crystal; space group; case; experimental value; functional; remark; result
K8Na3Tl13; R-3m; neutral K interstitial, 24-atom cell, from the pure elements; -; MS0; doubtful: it includes the strain energy of another functional's geometry; formation energy 0.96 eV
CuGeAsS; R3m; substitutional Ga impurity at the Ge site (Ga(Ge)), 1 in every 13 substituted; -; AM05; doubtful: it includes the strain energy of another functional's geometry; energy of substitution -0.73 eV
Ni3V2O8; Cmce; Ru substituting for V, 1 in 4; -; r2SCAN+rVV10; -; energy of substitution 6.63 eV
Rh4Mo; I4/m; -; -; optB86b-vdW; -; electronic density of states near the Fermi level (within about 0.2 eV) 1.187 states/eV per atom
4H-SiC; -; -; band gap = 3.26 eV (4H, below 5 K); HSEsol; -; calculated band gap 3.08 eV
SnMgGe2O6; R3; -; -; vdW-DF2; -; E_f -1.89 eV/atom
AlB2(11-20); P6/mmm; 7.5 Å thick film; -; r2SCAN+D3(BJ); doubtful: it includes the strain energy of another functional's geometry; surface formation energy 2.48 J m-2
InAu2Hf2; P42/mnm; -; -; HISS; -; electronic density of states near the Fermi level (within about 0.4 eV) 0.389 states/eV per atom
Pt2TaMg; -; (110) surface slab, thickness ≈ 12 Å, In substituted for the outermost Mg; -; LDA; -; work function φ 4.91 eV
SnGe3Si10; R3m; neutral Ge vacancy (V(Ge)) (site 1 of 3), 42 atoms per supercell; -; HSEsol; -; electronic density of states near the Fermi level (within about 0.4 eV) 0.082 states/eV per atom
W9NiSi6; C2; -; -; GGA-PBEsol; -; electronic density of states near the Fermi level (within about 0.4 eV) 0.490 states/eV per atom
LuYLa2O6; P21/c; substitutional Sr impurity at the La site (Sr(La)), 1 in every 8 substituted; -; GGA-PBEsol; -; energy of substitution 3.47 eV
Rh4Mg8Ca; C2/m; neutral Mg vacancy (V(Mg)) (next to 1 Ca, 5 Mg and 4 Rh), 26 atoms per supercell; -; HSE; -; electronic density of states near the Fermi level (within about 0.4 eV) 0.334 states/eV per atom
Pd13Te3; Fd-3m; In substituting for Pd (next to 10 Pd and 4 Te), 1 in 26; -; optB88-vdW; -; electronic density of states near the Fermi level (within about 0.4 eV) 0.627 states/eV per atom
V3TiO8; Pm; neutral O vacancy (Vac(O)) (site 4 of 8), relative to the pure elements, supercell of 24 atoms; -; r²SCAN; -; formation energy 4.54 eV
AlGa2P2Sb(010); Cm; 4.0 Å thick film; -; LDA; -; ionization potential (IP) 5.49 eV
InAlSe2; I4/mcm; Cl substituting for Se, 1 in 16; -; r²SCAN; -; electronic density of states near the Fermi level (within about 0.4 eV) 0.046 states/eV per atom
Li2FrAs; Pmmn; -; -; GGA-PBEsol; -; "modulus of rigidity (Hill average) 11.42 GPa; Young's modulus (Voigt–Reuss–Hill average) 28.70 GPa; Poisson's ratio (Hill) 0.256; isotropic aggregate VP 2.681 km/s; transverse elastic wave velocity in the polycrystal 1.534 km/s"
AcKSeTe; R3m; -; -; SOGGA11; -; "calculated largest energy gap near the Fermi level 2.562 eV; calculated energy separation between the highest filled and lowest empty states 2.562 eV"
Bi4As3; R-3m; substitutional Sb impurity at the Bi site (Sb(Bi)) (3-fold site), 1 in every 16 substituted; -; HSE; doubtful: the cells may differ in a second way, such as a distortion that only some of them made, so their differences needn't come from the stated change; electronic density of states near the Fermi level (within about 0.4 eV) 0.334 states/eV per atom
AlAg2BO4(100); I-4; 12.0 Å thick film; -; HSE12s; -; electron affinity (EA) 3.92 eV
MoVF6(10-10); R-3; 7.4 Å thick film; -; r²SCAN; -; net spin moment 0.62 μ_B/atom
CoIrLaP2; I-4m2; neutral C interstitial (C(i)), relative to the pure elements, supercell of 25 atoms; -; PET-OMat-S (machine-learned potential); -; formation energy 0.56 eV
Sr10Si10O; C2/m; neutral N interstitial (N(i)), relative to the pure elements, supercell of 42 atoms; -; vdW-DF3-opt2; doubtful: it includes the strain energy of another functional's geometry; formation energy -1.33 eV